Task: estimate the r2SCAN result for TiNb6Pt in Amm2 (remark: metallic, and in good metals electrons carry most of the heat).
Answer: bulk over shear modulus 3.36, longitudinal sound speed 5.15 km/s, transverse sound speed 2.38 km/s, mean sound speed 2.68 km/s, Debye temperature 309 K and minimum lattice thermal conductivity 0.83 W/(m K)

Task: estimate the r2SCAN result for Zr2Mn2C3 in C2/m (remark: metallic, and in good metals electrons carry most of the heat).
Answer: bulk over shear modulus 1.22, longitudinal sound speed 7.11 km/s, transverse sound speed 4.46 km/s, mean sound speed 4.91 km/s, Debye temperature 633 K and minimum lattice thermal conductivity 1.7 W/(m K)